DFT results

Q: What does r²SCAN give for the (10-11) surface plane of Mo3S3I (No. 148) (remark: on (10−11), nearest to Mo and S)?
A: The barrier to splitting adsorbed H2O in r2SCAN is 1.11 eV, the barrier to splitting gaseous H2O in r2SCAN is 0.23 eV, the energy of H2O's fragments side by side in r2SCAN is 0.14 eV and the transition-state energy for splitting H2O in r2SCAN is 0.23 eV.

Task: estimate the r²SCAN result for the (114) surface plane of CaCo2Pt10Sn3 (No. 123) (remark: on (114), O next to Ca, H to Pt).
Answer: barrier to splitting adsorbed H2O in r2SCAN 0.56 eV and transition-state energy for splitting H2O in r2SCAN -0.26 eV